Calculations on substitutional O on the Sb site in cubic Al4Sb3As [P-43m] (ordered phase of the alloy) with HSE06 yield a d_min(O–Al), q = +1 of 1.92 angstrom, a distance of the O atom from the lattice site, charge +1 of 0.67 angstrom, a d_min(O–Al), q = -1 of 1.74 angstrom and a distance of the O atom from the lattice site, charge -1 of 1.16 angstrom.